r2SCAN predicts that RhAg2Au6 (Immm, #71) has a formation energy of 0.01 eV atom⁻¹.
PBEsol gives Mg4CdGeS4Te2 (Cm, #8) a formation energy of -0.90 eV atom⁻¹.
HSE06 gives TaW2B6 (R-3m, #166) (remark: doubtful: it includes the strain energy of another functional's geometry) a formation energy of -0.29 eV atom⁻¹.
LDA gives Ag2In3Sn2 (C2/m, #12) (remark: doubtful: it includes the strain energy of another functional's geometry) a formation energy of 0.09 eV atom⁻¹.
LDA predicts that MgBi4O8 (P-1) (remark: doubtful: it includes the strain energy of another functional's geometry) has a formation energy of -1.57 eV atom⁻¹.
SCAN predicts that MgZnGa4Se6Te2 (C2, #5) (remark: doubtful: it includes the strain energy of another functional's geometry) has a formation energy of -0.68 eV atom⁻¹.
LDA gives GeBiGaTe4 (R3m, #160) (remark: doubtful: it includes the strain energy of another functional's geometry) a formation energy of -0.15 eV atom⁻¹.
PBEsol gives Ge5Si (P2_1, #4) a formation energy of 0.13 eV atom⁻¹.